DFT results

Task: estimate the r2SCAN result for Cd2CoReO6 (P21/c).
Answer: max. atomic spin moment m_s 2.660 μB